DFT results

r2SCAN+rVV10//rev-vdW-DF2 run on the reaction AlF* + H* → Al* + HF* on Mo(321) (remark: the same calculation in rev-vdW-DF2 missed its lab check) finished: activation barrier from the separately adsorbed reactants = 2.42 eV
RPBE//rev-vdW-DF2 run on the reaction CH3OH* + Cl* → CH3O* + HCl* on Rh(111) (remark: only an estimate, as no saddle converged) finished: activation barrier from the separately adsorbed reactants = 1.51 eV
RPBE//rev-vdW-DF2 run on reaction Ru(C2H5)Cp(CO)2* + H* → Ru(C2H5)(CO)2* + CpH* on Ru(0001) precovered with 7.5 H per nm², 1.59 nm² surface supercell (remark: a lower path, on which other bonds change too, may exist; DFT didn't follow the whole path) finished: activation barrier from the separately adsorbed reactants = 1.72 eV
r2SCAN+rVV10//rev-vdW-DF2 run on reaction IrCp(CO)2* + O* → IrCp(CO)* + CO2* on Ir(211) (remark: the same calculation in rev-vdW-DF2 missed its lab check; a pose with a barely broken bond is lower; a lower path, on which other bonds change too, may exist; only an estimate, as no saddle converged) finished: activation barrier from the separately adsorbed reactants = 1.96 eV